DFT results

We ran MACE-MPA-0 (machine-learned potential) on neutral Ge_Si (next to 4 Si) in SiGe (space group P-3m1) (-1.2% biaxial (0001) strain, 32-atom supercell, Si-rich conditions) and found that its formation energy is 0.00 eV.
We ran PBEsol on a neutral Fe vacancy in L12 Pt3Fe (space group Pm-3m) (32-atom cell, Fe-rich) and found that its formation energy is 1.05 eV.
We ran RPBE on neutral Vac_Mg (site 2 of 3) in Mg5CdO6 (space group C2/m) (24-atom supercell, referenced to the pure elements) (remark: doubtful: it includes the strain energy of another functional's geometry) and found that its formation energy is 7.07 eV.
When neutral Vac_In (site 2 of 2) in InGaAlN3 (space group P3m1) (36-atom supercell, referenced to the pure elements) is calculated with r2SCAN+D3(BJ) (remark: doubtful: it includes the strain energy of another functional's geometry), the formation energy is 5.96 eV.
We ran PBEsol on neutral Vac_K in KSnP (space group P6_3mc) (24-atom supercell, referenced to the pure elements) and found that its formation energy is 1.74 eV.
We ran LAK on neutral S_W in TaWS4 (space group P-3m1) (36-atom supercell, referenced to the pure elements) (remark: doubtful: it includes the strain energy of another functional's geometry) and found that its formation energy is 6.84 eV.
When a neutral S vacancy (site 2 of 2) in GeSSe (space group P3m1) (24-atom cell, from the pure elements) is calculated with LAK (remark: doubtful: it includes the strain energy of another functional's geometry), the formation energy is 0.89 eV.
We ran LDA on a neutral La vacancy in La2O2Se (space group P-3m1) (30-atom cell, from the pure elements) (remark: doubtful: it includes the strain energy of another functional's geometry) and found that its formation energy is 11.36 eV.
We ran PBEsol on neutral Vac_Nb (site 1 of 3) in TaNbCN (space group Pm) (24-atom supercell, referenced to the pure elements) and found that its formation energy is 1.54 eV.
We ran MACE-MPA-0 (machine-learned potential) on neutral In_Ga (site 1 of 2) in InGaAs2 (space group R3m) (32-atom supercell, referenced to the pure elements) and found that its formation energy is 0.17 eV.
We ran r2SCAN on neutral Vac_O in rhombohedral bismuth ferrite (space group R3c) (40-atom supercell, referenced to the pure elements) and found that its formation energy is 3.92 eV.
We ran PET-OMat-S (machine-learned potential) on neutral H_i in Hf2NbN3 (space group Immm) (30-atom supercell, referenced to the pure elements) and found that its formation energy is 1.59 eV.